r2SCAN+rVV10 gives La4Se (P4/nmm, #129) a mass per unit volume of 5.82 g/cm3, an E_hull (compound itself excluded from the hull) of 77 meV/atom, an atomisation energy per atom of 4.76 eV per atom and a density of states at the Fermi energy of 0.68 per eV per atom.

DFT (LDA) gives BaZn3Al2 (Pnma, #62) a mass per unit volume of 5.56 g/cm3, an E_hull (compound itself excluded from the hull) of 32 meV/atom and a density of states at the Fermi energy of 0.30 per eV per atom.

DFT-r2SCAN predicts that YTi17Ir18 (P4/mmm, #123) has a mass per unit volume of 13.32 g/cm3, an E_hull (compound itself excluded from the hull) of 39 meV/atom, an atomisation energy per atom of 6.81 eV per atom and a density of states at the Fermi energy of 0.78 per eV per atom.

DFT-r2SCAN gives Ni16Si8C (P-1) (no spin) a mass per unit volume of 7.38 g/cm3, an atomisation energy per atom of 5.17 eV per atom and a density of states at the Fermi energy of 0.456 per eV per atom.

r2SCAN+U gives Ca10CoCr9O38(O2) (C2, #5) a mass per unit volume of 3.17 g/cm3 and an E_hull (compound itself excluded from the hull) of 45 meV/atom.

rev-vdW-DF2 gives PdTe2 (P-3m1, #164) a mass per unit volume of 8.10 g/cm3, an E_hull (compound itself excluded from the hull) of -48 meV/atom and a density of states at the Fermi energy of 0.50 per eV per atom. Measurements on it find a density of 8.3 g/cm³ (Cd(OH)2 (C6) type, single crystal, X-ray density).

DFT-r2SCAN gives Pd9Zn3B (P-3m1, #164) a mass per unit volume of 10.46 g/cm3, an E_hull (compound itself excluded from the hull) of 45 meV/atom, an atomisation energy per atom of 4.02 eV per atom and a density of states at the Fermi energy of 0.67 per eV per atom.

DFT-r2SCAN predicts that GdTi4C2O4 (P2/c, #13) has a mass per unit volume of 5.75 g/cm3, an E_hull (compound itself excluded from the hull) of 30 meV/atom, an atomisation energy per atom of 6.95 eV per atom and a density of states at the Fermi energy of 0.27 per eV per atom.

r2SCAN+rVV10 gives SrLaMgFeO6 (Cm, #8) a mass per unit volume of 5.91 g/cm3, an E_hull (compound itself excluded from the hull) of -46 meV/atom and an atomisation energy per atom of 5.79 eV per atom.

DFT-r2SCAN gives PtIn (P6/mmm, #191) a mass per unit volume of 12.54 g/cm3, an E_hull (compound itself excluded from the hull) of 20 meV/atom, an atomisation energy per atom of 4.65 eV per atom and a density of states at the Fermi energy of 0.24 per eV per atom.

DFT-r2SCAN predicts that InAlAs2 (R3m, #160) has a mass per unit volume of 4.75 g/cm3, an E_hull (compound itself excluded from the hull) of 27 meV/atom and an atomisation energy per atom of 3.41 eV per atom.

r2SCAN+rVV10 gives Hf3CoCu5 (P-62m, #189) a mass per unit volume of 11.46 g/cm3, an E_hull (compound itself excluded from the hull) of 130 meV/atom, an atomisation energy per atom of 5.18 eV per atom and a density of states at the Fermi energy of 0.71 per eV per atom.

DFT-r2SCAN gives Sc5Th2Zr3C4N6 (Cm, #8) a mass per unit volume of 6.72 g/cm3, an atomisation energy per atom of 6.91 eV per atom and a density of states at the Fermi energy of 0.127 per eV per atom.

DFT-HSE06 gives Rh6In3BiS4 (P2/m, #10) a mass per unit volume of 8.61 g/cm3 and an E_hull (compound itself excluded from the hull) of -30 meV/atom.

DFT-r2SCAN predicts that bcc Cr (spin polarisation off) has a mass per unit volume of 7.63 g/cm3, an atomisation energy per atom of 3.21 eV per atom and a density of states at the Fermi energy of 0.583 per eV per atom. Experimentally, Cr (Im-3m) has a cohesive energy of 397 kJ/mol (atomization energy). Experimentally, Cr (bcc, Im-3m) has a density of 7.2 g/cm³ (293 K).

DFT-r2SCAN gives Sc2GeS4 (Ima2, #46) a mass per unit volume of 3.23 g/cm3, an E_hull (compound itself excluded from the hull) of 88 meV/atom and an atomisation energy per atom of 4.96 eV per atom.

DFT-r2SCAN gives Au3Ti6N4 (P3m1, #156) a mass per unit volume of 9.53 g/cm3, an E_hull (compound itself excluded from the hull) of 105 meV/atom, an atomisation energy per atom of 5.72 eV per atom and a density of states at the Fermi energy of 0.53 per eV per atom.

DFT-r2SCAN predicts that Lu2Th(CN2)5 (Pmmm, #47) has a mass per unit volume of 4.70 g/cm3, an E_hull (compound itself excluded from the hull) of 36 meV/atom and an atomisation energy per atom of 6.41 eV per atom.

DFT-r2SCAN predicts that Y4Rh3Pt9 (R-3m, #166) has a mass per unit volume of 13.96 g/cm3, an E_hull (compound itself excluded from the hull) of 34 meV/atom, an atomisation energy per atom of 6.16 eV per atom and a density of states at the Fermi energy of 0.67 per eV per atom.

r2SCAN+rVV10 predicts that W2SiS6 (P2, #3) has a mass per unit volume of 4.76 g/cm3, an E_hull (compound itself excluded from the hull) of 29 meV/atom and an atomisation energy per atom of 5.29 eV per atom.

DFT-r2SCAN predicts that Ni3CuGa6 (P3m1, #156) has a mass per unit volume of 7.90 g/cm3, an E_hull (compound itself excluded from the hull) of -4 meV/atom, an atomisation energy per atom of 3.83 eV per atom and a density of states at the Fermi energy of 0.23 per eV per atom.

DFT-r2SCAN predicts that Ni3Be (I4/mmm, #139) has a mass per unit volume of 7.82 g/cm3, an E_hull (compound itself excluded from the hull) of 87 meV/atom, an atomisation energy per atom of 4.58 eV per atom and a density of states at the Fermi energy of 0.75 per eV per atom.

r2SCANh gives Zn12Sn12As6P17N (P1, #1) a mass per unit volume of 4.88 g/cm3.

DFT-r2SCAN predicts that YNi2Si2 (I4/mmm) has a mass per unit volume of 5.89 g/cm3, an E_hull (compound itself excluded from the hull) of -60 meV/atom, an atomisation energy per atom of 5.43 eV per atom and a density of states at the Fermi energy of 0.58 per eV per atom.

r2SCAN+rVV10 gives Ac3Sc2AsS6 (Cmc21, #36) a mass per unit volume of 5.55 g/cm3, an E_hull (compound itself excluded from the hull) of 101 meV/atom and an atomisation energy per atom of 5.71 eV per atom.

DFT-r2SCAN gives BaSr11Fe8O24 (C2/m) a mass per unit volume of 5.24 g/cm3, an E_hull (compound itself excluded from the hull) of 11 meV/atom and an atomisation energy per atom of 5.40 eV per atom.

DFT-r2SCAN gives AlAsO4 (Cmmm, #65) a mass per unit volume of 5.13 g/cm3, an E_hull (compound itself excluded from the hull) of 11 meV/atom and an atomisation energy per atom of 5.14 eV per atom. Experiment gives AlAsO4 (alarsite, P3121) a density of 3.32 g/cm³.

DFT-r2SCAN predicts that Pt8Pb (P-31m) has a mass per unit volume of 20.31 g/cm3, an E_hull (compound itself excluded from the hull) of 72 meV/atom, an atomisation energy per atom of 5.36 eV per atom and a density of states at the Fermi energy of 1.25 per eV per atom.

DFT-r2SCAN predicts that Ba2Pd3Ag14 (R-3m) has a mass per unit volume of 9.19 g/cm3, an E_hull (compound itself excluded from the hull) of 14 meV/atom, an atomisation energy per atom of 3.16 eV per atom and a density of states at the Fermi energy of 0.33 per eV per atom.

r2SCAN+D4 gives Ra2N (P-3m1, #164) a mass per unit volume of 6.70 g/cm3, an E_hull (compound itself excluded from the hull) of -48 meV/atom and a density of states at the Fermi energy of 0.52 per eV per atom.

DFT-r2SCAN predicts that Na2Li8O5 (C2/m, #12) has a mass per unit volume of 2.14 g/cm3, an E_hull (compound itself excluded from the hull) of 79 meV/atom and an atomisation energy per atom of 3.71 eV per atom.

r2SCAN+rVV10 predicts that Mg2SnSe4 (P4122, #91) has a mass per unit volume of 4.62 g/cm3, an E_hull (compound itself excluded from the hull) of 33 meV/atom and an atomisation energy per atom of 3.54 eV per atom.